{"compound": "HF2⁻-mediated Si–O bond breaking with NH4⁺ participation in the SiO2 model compound Si(OSiH3)2(OH)-OH in water", "system": "with 3 extra water molecules treated explicitly, 1 mol L⁻¹ preassembled etchant, via an associative pathway", "method": "ωB97M-V/SMD//B3LYP-D4", "remark": "this method missed its lab check", "electronic energy of the third transition state relative to the separated reactants (Si-O breaks) [kJ/mol]": -44.8, "electronic energy of the product complex relative to the separated reactants [kJ/mol]": -58.0}